Q: What does rev-vdW-DF2 give for the reaction SiH$_3$N(CH$_3$)$_2$* → SiH$_2$N(CH$_3$)$_2$* + H* on Ni-terminated δ-Ni$_2$Si(100) (axes b < a < c) precovered with 2.9 CH$_2$CHCH$_2$ per nm² (1.05 nm² of surface per periodic cell) (remark: this method missed its lab check on clean surfaces' barriers; the layer rearranges into a higher form than its reference, and a lower one may exist; the top lies below the separated reactants or products)?
A: The transition-state level on the energy profile, with the gas-phase reactant as zero is -1.42 eV and the transition-state energy relative to that on the clean surface, both referenced to the gas phase is 0.68 eV.

Q: What does B3LYP-D4/C-PCM give for Si-C bond rupture in the SiF$_3$-C$_6$H$_5$ model cluster by F⁻(aq), representing a pristine or plasma-processed low-k film (microsolvated by 3 extra waters, 1 mol/L etchant, associative route) (remark: this method missed its lab check)?
A: The free energy rise between the two structures that determine the ωB97M-V barrier (25 °C) is 126.2 kJ mol⁻¹.

Q: What does PBEsol on r2SCAN geometries give for Cd in solid solution in OsAl [Pm$\bar{3}$m] (rich limits from the elemental reference phases or the onset of spontaneous vacancy formation, neglecting secondary compound phases) (remark: the same calculation in r2SCAN missed its lab check; this route is in doubt)?
A: The activation energy for Os-vacancy-mediated diffusion at equilibrium under Os-rich conditions, referenced to the most stable site is 4.27 eV, the activation energy for Al-vacancy-mediated diffusion at equilibrium under Os-rich conditions, referenced to the most stable site is 7.16 eV, the activation energy for Os-vacancy-mediated diffusion at equilibrium under Al-rich conditions, referenced to the most stable site is 3.57 eV and the activation energy for Al-vacancy-mediated diffusion at equilibrium under Al-rich conditions, referenced to the most stable site is 9.28 eV.

Q: What does optB88-vdW//rev-vdW-DF2 give for the elementary step CH$_3$CH(CH$_3$)OH* → CH$_3$CH(CH$_3$)O* + H* on PF$_3$-covered Ir(111) with 2.9 preadsorbed PF$_3$ per nm² (1.03 nm² of surface per periodic cell) (remark: the same calculation in rev-vdW-DF2 missed its lab check on clean surfaces' barriers; any barrier to entering the layer is left out)?
A: The transition-state level on the energy profile, with the gas-phase reactant as zero is -0.30 eV.

Task: estimate the RPBE on r2SCAN+rVV10 geometries result for a shorted MIM capacitor with a wurtzite AlN(0001) dielectric and V(111) electrodes (MFM stack with abrupt interfaces, single-domain FE of 8 cation layers, BCC vanadium strained to the FE lattice) (remark: the same calculation in HSE06 missed its lab check; an electrode reconstructed).
Answer: Φ$_n$ (P pointing away from the interface) 2.28 eV, electron Schottky barrier height with polarization pointing toward the interface 2.02 eV, Φ$_p$ (P pointing away from the interface) 2.05 eV and p-type SBH (polarization into the interface) 2.31 eV

Q: What does r2SCAN on HSE06 geometries give for Ca on Ga's site next to In on Ga's site in beta-Ga2O3 [C2/m] (charge +1, spin 1, on the Ga site with 6 O at a mean 2.00 Å and the Ga site with 6 O at a mean 2.00 Å, about C1 symmetry, nucleus: In with 6 O at 2.07 to 2.22 Å, part of the defect, 3.76 Å from the atom with the most spin)?
A: The ¹¹⁵In nuclear quadrupole coupling constant is 121 MHz and the Voronoi spin population of the atom is 0.000 electrons.

Q: What does RPBE on r2SCAN geometries give for a substitutional Ir impurity at the Al site (Ir$_{\mathrm{Al}}$) in AuAl$_2$ [Fm$\bar{3}$m] (remark: not checked against measurements)?
A: The heat of solution of iridium (references: bulk Ir and bulk Al) is 1.45 eV.

Task: estimate the r2SCAN on HSE06 geometries result for Cu on Zn's site next to a vacancy of O in wurtzite ZnO [P63mc] (charge 0, spin 1/2, about Cs symmetry, nucleus: Zn with 3 O at 2.01 Å, 3.03 Å from the atom with the most spin, mean of 2 alike) (remark: this charge is never the stable one).
Answer: C$_Q$(⁶⁷Zn) 4.43 MHz and Voronoi spin population of the atom 0.003 electrons